rhombohedral Li2MgC2O6 (space group R-3, No. 148) by r2SCAN => hole mass (harmonic mean over directions) 3.995 m_e
monoclinic BaSBr (space group C2/m, No. 12) by r2SCAN (remark: doubtful: two programs disagree under PBEsol) => hole mass (harmonic mean over directions) 2.762 m_e
orthorhombic Cd3HgSeS3 (space group Ima2, No. 46) by r2SCAN => hole mass (harmonic mean over directions) 0.231 m_e, energy relative to the Amm2 order 3.309 meV/atom
monoclinic Hf2N2O (space group C2/m, No. 12), +2% biaxial strain in the (001) plane by r2SCAN => hole mass (harmonic mean over directions) 0.899 m_e, mean in-plane stress, positive in tension 7.852 GPa